Computed values

The (010) surface of Ta2SnO6 (space group C2/m) (5.8 Å film) was studied in HSE, where its avg. NN distance r_NN equals 1.903 Å, its extent of the slab's atomic coordinates along the surface normal equals 4.637 Å and its minimum distance between any two atoms equals 1.775 Å.
The (10-10) surface plane of Sn2In3RhSr3 (space group P-62m) (20.0 Å thick layer) was studied in r²SCAN, where its avg. NN distance r_NN equals 3.017 Å, its extent of the slab's atomic coordinates along the surface normal equals 18.72 Å and its minimum distance between any two atoms equals 2.937 Å.
Within r2SCAN+D3(BJ), a sheet of HfNbSnS6 (space group P312) (1 layer) is found to have an avg. NN distance r_NN of 2.502 Å, a thickness between the outermost atoms of 2.857 Å and a cell parameter a of 6.297 Å.
The (010) surface plane of WP2 (space group C2/m) (9.4 Å thick layer) was studied in r²SCAN, where its avg. NN distance r_NN equals 2.384 Å, its extent of the slab's atomic coordinates along the surface normal equals 8.098 Å and its minimum distance between any two atoms equals 2.203 Å.
The (10-10) surface plane of AlPt5 (space group P-62m) (16.6 Å thick layer) was studied in r²SCAN, where its avg. NN distance r_NN equals 2.648 Å, its extent of the slab's atomic coordinates along the surface normal equals 15.15 Å and its minimum distance between any two atoms equals 2.474 Å.
Within GGA-PBEsol, a (111) film of WNb (thickness ≈ 7 Å, V substituted for the outermost Nb) is found to have an avg. NN distance r_NN of 2.564 Å, a thickness between the outermost atoms of 5.815 Å and a substituent–host nearest-neighbor distance in the film of 2.454 Å.
Within rVV10, a sheet of NpOI (space group P4/nmm) (thickness 1 layer) is found to have an avg. NN distance r_NN of 2.703 Å, a thickness between the outermost atoms of 6.097 Å and a cell parameter a of 4.053 Å.
Within r²SCAN, the (001) surface of TiGe (space group Cmcm) (9.2 Å film) is found to have an avg. NN distance r_NN of 2.553 Å, an extent of the slab's atomic coordinates along the surface normal of 7.728 Å and a minimum distance between any two atoms of 2.524 Å.
The (101) surface plane of Ga2Co4Mn2C (space group I4/mmm) (12.6 Å thick layer) was studied in GGA-PBEsol, where its avg. NN distance r_NN equals 2.021 Å, its extent of the slab's atomic coordinates along the surface normal equals 10.97 Å and its minimum distance between any two atoms equals 1.861 Å.
Within GGA-PBEsol, a (100) film of La2Rh2Bi (about 8 Å thick (on the ordered crystal's own axes), with Pr for the outermost La) is found to have an avg. NN distance r_NN of 2.666 Å, a thickness between the outermost atoms of 6.182 Å and a substituent–host nearest-neighbor distance in the film of 2.579 Å.
The (100) surface plane of ZrSe2 (space group Pca21) (6.7 Å thick layer) was studied in r²SCAN, where its avg. NN distance r_NN equals 2.552 Å, its extent of the slab's atomic coordinates along the surface normal equals 5.584 Å and its minimum distance between any two atoms equals 2.459 Å.
Within r²SCAN, the (001) surface plane of Al3V2 (space group P4132) (6.6 Å thick layer) is found to have an avg. NN distance r_NN of 2.529 Å, an extent of the slab's atomic coordinates along the surface normal of 5.844 Å and a minimum distance between any two atoms of 2.214 Å.